ordered MgBe2S1.5Se1.5 (P3m1, trigonal) was studied in r²SCAN, where its formation energy per atom equals -1.17 eV per atom.

Mg2LaAs2 (P-3m1, trigonal) was studied in PET-OMAD-S (machine-learned potential) (remark: without LO-TO splitting), where its ω_max(Γ) equals 263 1/cm.

Within Tersoff (force field), ordered Ge0.125Si0.875 (P-4m2, tetragonal) (uniaxial [001] strain of -3%) is found to have an E(ε) − E(0) of 5.329 meV per atom and an applied uniaxial stress (σ > 0 for tension) of -2.735 GPa.

K2BaTa2O7 (I4/mmm, tetragonal) was studied in DFT-LDA (remark: doubtful: it includes the strain energy of another functional's geometry), where its formation energy per atom equals -3.11 eV per atom.